First-principles data

PBEsol run on rhombohedral BaRuPb2O6 [R-3, No. 148] (remark: without LO-TO splitting) finished: highest zone-center phonon frequency = 650 cm-1
PBEsol run on β-Bi2Pd (remark: without LO-TO splitting) finished: highest zone-center phonon frequency = 104 cm-1
PET-OMat-S (machine-learned potential) run on tetragonal BeCu2Cl4 [I-42m, No. 121], at 16 GPa (remark: without LO-TO splitting) finished: highest zone-center phonon frequency = 622 cm-1
SOGGA run on cubic CoPt7 [Fm-3m, No. 225] (remark: without LO-TO splitting) finished: highest zone-center phonon frequency = 216 cm-1
HSE06 run on Tl2HSCl [P4mm] (remark: without LO-TO splitting) finished: highest zone-center phonon frequency = 2683 cm-1
BEEF-vdW run on LaIn2BiTe4 [P2/m] (remark: doubtful: the pseudopotential, basis or grid may have caused an error; without LO-TO splitting) finished: highest zone-center phonon frequency = 134 cm-1
r2SCAN run on Ge2C3 [R3m] (remark: without LO-TO splitting) finished: highest zone-center phonon frequency = 1003 cm-1
HSE06 run on tetragonal Ti3Fe2Zn [P4/mmm, No. 123], at 2.5 GPa (remark: without LO-TO splitting) finished: highest zone-center phonon frequency = 376 cm-1
PBEsol run on trigonal SrYAu2Ga2 [P-3m1, No. 164] (remark: without LO-TO splitting) finished: highest zone-center phonon frequency = 190 cm-1
MACE-MPA-0 (machine-learned potential) run on rhombohedral ordered HgS0.6Se0.2Te0.2 [R3m, No. 160] (remark: without LO-TO splitting) finished: highest zone-center phonon frequency = 251 cm-1
r²SCAN+D3(BJ) run on monoclinic ordered AlSeCl0.5Br0.5 [Cm, No. 8], constrained to the Al2Te2ClBr lattice (remark: without LO-TO splitting) finished: highest zone-center phonon frequency = 546 cm-1
PET-OMat-S (machine-learned potential) run on monoclinic Bi2S3 [P21/m, No. 11], constrained to the Bi2Se3 lattice (remark: without LO-TO splitting) finished: highest zone-center phonon frequency = 253 cm-1
PBEsol run on Sc3Pt2Al [Immm], -3% biaxial strain in the (001) plane (remark: without LO-TO splitting) finished: highest zone-center phonon frequency = 408 cm-1
r²SCAN+D3(BJ) run on monoclinic Se2Cl [C2/m, No. 12] (remark: without LO-TO splitting) finished: highest zone-center phonon frequency = 273 cm-1
PET-OMAD-S (machine-learned potential) run on Ag2HgGeSSe3 [Cm] (remark: without LO-TO splitting) finished: highest zone-center phonon frequency = 337 cm-1
PET-MAD-S 1.6 (machine-learned potential) run on orthorhombic ordered Cs0.5Na0.5AuF4 [Imm2, No. 44] (remark: without LO-TO splitting) finished: highest zone-center phonon frequency = 604 cm-1
PBEsol run on orthorhombic Al4NAs3 [Amm2, No. 38] (remark: without LO-TO splitting) finished: highest zone-center phonon frequency = 550 cm-1
PET-OMat-S (machine-learned potential) run on tetragonal Au2In2BiSb [P-4m2, No. 115], (001) biaxial strain, ε = +1% (remark: without LO-TO splitting) finished: highest zone-center phonon frequency = 120 cm-1
r²SCAN+rVV10 run on trigonal HfPt2S4Se2 [P-3m1, No. 164], constrained to the HfSn2S4Se2 lattice (remark: without LO-TO splitting) finished: highest zone-center phonon frequency = 315 cm-1
PET-OMat-S (machine-learned potential) run on orthorhombic Sc4In2AsTe [Cmmm, No. 65] (remark: without LO-TO splitting) finished: highest zone-center phonon frequency = 226 cm-1
PBEsol run on orthorhombic FeSeS [Pmn21, No. 31], +1.5% [010]/[001] shear strain (remark: without LO-TO splitting) finished: highest zone-center phonon frequency = 428 cm-1
PBEsol run on tetragonal Zr2NbAg [P4/mmm, No. 123] (remark: without LO-TO splitting) finished: highest zone-center phonon frequency = 201 cm-1
r²SCAN+D3(BJ) run on trigonal Hf2ZrSeTe5 [P3m1, No. 156] (remark: without LO-TO splitting) finished: highest zone-center phonon frequency = 227 cm-1
HSE06 run on K2NiF4-type Ca2SiO4, +3% [001]/[100] shear strain (remark: without LO-TO splitting) finished: highest zone-center phonon frequency = 741 cm-1